Within DFT-r2SCAN, a Zn atom (with a share of the trapped electrons; neighbours O at 1.94, 2.06 and 2.15 Å; nearest metal Ga at 2.44 Å; 1.74 Å from the defect) at an O vacancy (charge 0; the missing O was bonded to 1 In, 1 Ga and 2 Zn; nearest metals Zn at 1.7 Å, Ga at 1.8 Å, Zn at 2.3 Å, In at 2.4 Å and Zn at 2.9 Å) in InGaZnO4 (amorphous, quench rate = 3 K/ps) (remark: a learned potential made the glass) is found to have a change in atomic-sphere s occupancy Δn_s (same atom, with the defect minus without) of 0.07.